Simulation summary

We ran r²SCAN+SOC on valence-band holes in ErB₂C₂ (space group P4/mbm) (remark: The undoped crystal's own electrons and holes change the coefficient by 10 μV/K or more up to 10²¹ per cm³ at 300 K, up to 10²¹ at 600 K and up to 10²¹ at 900 K, and the second set's often at heavier doping and lower temperature too. Those values, of which some even have their sign reversed, hang on the overlap, and on giving electrons and holes the same relaxation time. r2SCAN can close a real gap. In the DFT code and without spin-orbit coupling, HSE06 gives these bands no gap) and found that its Seebeck coefficient α for a doping density of 1e+18/cm³ at room temperature is -6 μV/K, its Seebeck coefficient α for a doping density of 1e+19/cm³ at room temperature is -6 μV/K, its Seebeck coefficient α for a doping density of 1e+20/cm³ at room temperature is -6 μV/K and its Seebeck coefficient α for a doping density of 1e+21/cm³ at room temperature is -7 μV/K.
When electrons in HgGa2Se2 (space group R-3m) is calculated with r²SCAN+SOC, the Seebeck coefficient α for a doping density of 1e+18/cm³ at room temperature is -461 μV/K, the Seebeck coefficient α for a doping density of 1e+19/cm³ at room temperature is -268 μV/K, the Seebeck coefficient α for a doping density of 1e+20/cm³ at room temperature is -108 μV/K and the Seebeck coefficient α for a doping density of 1e+21/cm³ at room temperature is -39 μV/K.
We ran r²SCAN+SOC on n-type carriers in CuNiSbS₃ (space group P2₁2₁2₁) (remark: The undoped crystal's own electrons and holes change the coefficient by 10 μV/K or more up to 10¹⁹ per cm³ at 600 K and up to 10²⁰ at 900 K, and the second set's often at heavier doping and lower temperature too. Those values, of which some even have their sign reversed, hang on the gap, and on giving electrons and holes the same relaxation time. r2SCAN usually makes a gap too narrow. HSE06 gives these bands a gap of 1.39 eV) and found that its Seebeck coefficient α for a doping density of 1e+18/cm³ at room temperature is -548 μV/K, its Seebeck coefficient α for a doping density of 1e+19/cm³ at room temperature is -355 μV/K, its Seebeck coefficient α for a doping density of 1e+20/cm³ at room temperature is -197 μV/K and its Seebeck coefficient α for a doping density of 1e+21/cm³ at room temperature is -90 μV/K.
We ran r²SCAN+SOC on n-type carriers in cubic perovskite CsYbF₃ (space group Pm3̄m) (remark: The undoped crystal's own electrons and holes change the coefficient by 10 μV/K or more up to 10²⁰ per cm³ at 300 K, up to 10²⁰ at 600 K and up to 10²¹ at 900 K, and the second set's often at heavier doping and lower temperature too. Those values hang on the gap, and on giving electrons and holes the same relaxation time. r2SCAN can close a real gap. HSE06 gives these bands a gap of 1.18 eV) and found that its Seebeck coefficient α for a doping density of 1e+18/cm³ at room temperature is -40 μV/K, its Seebeck coefficient α for a doping density of 1e+19/cm³ at room temperature is -40 μV/K, its Seebeck coefficient α for a doping density of 1e+20/cm³ at room temperature is -39 μV/K and its Seebeck coefficient α for a doping density of 1e+21/cm³ at room temperature is -14 μV/K.